{"formula": "Hf3 Se4 Te4 Ti1", "case": "two-dimensional crystal", "xc": "rSCAN", "remark": "doubtful", "WF [eV]": 5.00}
{"formula": "Nb1 Se2", "case": "two-dimensional crystal", "xc": "hybrid DFT (HSE06)", "remark": "doubtful: this k-mesh is coarse for a metal", "WF [eV]": 4.96}
{"formula": "Mn2VSbTe5", "case": "sheet", "xc": "DFT-PBE", "remark": "doubtful", "WF [eV]": 4.94}
{"formula": "Ca2 Cl1 Fe1 O3", "case": "two-dimensional crystal, in-plane εxx = εyy = +2%", "xc": "DFT-PBE", "WF [eV]": 4.80}
{"formula": "Re1 Se1 Te1", "case": "two-dimensional crystal", "xc": "DFT-PBE", "remark": "doubtful", "WF [eV]": 4.16}
{"formula": "Bi3 Te6 Ti1", "case": "two-dimensional crystal", "xc": "DFT-PBEsol", "remark": "doubtful", "WF [eV]": 4.58}
{"formula": "Ga1 Ge1 Sb1 Te4", "case": "two-dimensional crystal", "xc": "DFT (r2SCAN)", "remark": "doubtful", "WF [eV]": 4.45}
{"formula": "HfSeTe", "case": "sheet", "xc": "DFT-PBEsol", "WF [eV]": 4.83}
{"formula": "Mo1 Re1 Se4", "case": "two-dimensional crystal, in-plane uniaxial ε = -0.8%, ⊥ shortest lattice translation", "xc": "DFT-PBEsol", "WF [eV]": 4.35}
{"formula": "Ga1 Ge1 Sc1 Te4", "case": "two-dimensional crystal, fixed ScGeSbTe4 cell", "xc": "DFT-PBEsol", "remark": "doubtful", "WF [eV]": 5.33}
{"formula": "Ta2PdS6", "case": "sheet", "xc": "DFT-PBEsol", "WF [eV]": 5.52}
{"formula": "Mo1 O6 W1", "case": "two-dimensional crystal, in-plane εxx = εyy = -1%", "xc": "DFT-PBE", "remark": "doubtful", "WF [eV]": 8.58}
{"formula": "Ge2SSe3", "case": "sheet", "xc": "DFT-PBEsol", "remark": "doubtful", "WF [eV]": 5.66}
{"formula": "TaSnSe4", "case": "sheet, +2% biaxial strain in its plane", "xc": "DFT-PBEsol", "WF [eV]": 5.49}
{"formula": "Nb1 S2", "case": "two-dimensional crystal", "xc": "WC", "WF [eV]": 6.14}
{"formula": "Sn1 Te4 Zr1", "case": "two-dimensional crystal, in-plane εxx = εyy = +1%", "xc": "DFT-PBE", "WF [eV]": 5.31}